Simulation summary

Sc6InGaN8 (C2, No. 5) by DFT (PBEsol) → heat of formation -1.53 eV/atom
CeAgAuGa2 (P4/nmm, No. 129) by DFT (r2SCAN) (remark: doubtful) → heat of formation -0.52 eV/atom